Simulation summary

Task: estimate the r²SCAN+rVV10 result for the etch step F2(g) → F (on a further Si) + F (on its neighbour Si and the site's own Ge), with the surface's Si-Ge (the named bond) parted (the first reaction of F2 near the Ge-Si back bond of (*Si)2(*SiF)GeF; Ge in place of the reacting Si atom) on F-terminated Si(100)-(2×1), one F per dimer atom (1.18 nm² surface cell).
Answer: r‡(F-F), bond cleaved in the reaction 1.43 Å and lower bound on the imaginary frequency of the transition state 150 cm-1